Simulation summary

amorphous SiO2 with 4.1 OH per 100 Å² of surface, reaction O-H* + GaCl3 → O-GaCl2* + HCl, 1.45 nm² of surface per supercell
functional: HSE06-D3(BJ)//r²SCAN+rVV10
remark: r2SCAN+rVV10 missed its lab check on barriers; one patch of a glass that a learned potential made; the adsorbed and transition states count from slightly different forms of the surface; the reference surface relaxed to a lower form; the slab has a lower form
activation barrier (from the adsorbed state): 0.89 eV

Si(111) covered by 1 ML H (one per top Si atom), etch step (*Si)SiCl3 + Cl(g) → *Si• + SiCl4(g) (Cl• breaking the last Si-Si back bond), periodic surface cell, 1.15 nm² in area
functional: r²SCAN+rVV10
remark: this method missed its lab check on barriers; a barrierless path may exist; a lower path may exist; semilocal DFT tends to lower or remove radicals' barriers; the saddle covers only part of the step; the saddle may be that of another motion
activation barrier (from the adsorbed state): 0.01 eV
reverse barrier (from the adsorbed products): 1.62 eV
overall barrier (largest rise from any state to a later one, desorption included): 0.31 eV